Computed values

formula; symmetry; theory; remark; result
cubic MgZrFe4; F-43m; PBEsol; -; lowest optical phonon frequency at Γ (imaginary shown as negative) 187.2 cm^-1
hexagonal Ta3V2CN4; P-6m2; PBEsol; without LO-TO splitting; top zone-centre optical mode 683 cm^-1